Calculations on the (111) surface of KNH2 (space group P21/m) (ending in H over N, from the bulk band edges) with r2SCAN+rVV10 yield an E_vac − E_CBM of 0.52 eV.
Calculations on a Nb substitutional on W (Nb_{W}) in Ca₃O₆W (space group R3̄) (3b position, fractional coordinates 0, 0, 0.5) with r2SCAN with HSE06 band edges yield a 0–0 transition energy for electron capture starting from charge state 0 of 3.39 eV, a relaxation energy for electron capture in charge state 0 of 1.35 eV, a mean phonon energy ħω for electron capture at q = 0 of 54 meV, a lower bound on the HR factor for electron capture at charge 0 of 25.1, a classical CC-diagram barrier to nonradiative electron trapping by a defect of charge 0 of 0.78 eV and a free-to-bound emission peak (radiative electron capture, initial q = 0) of 2.04 eV.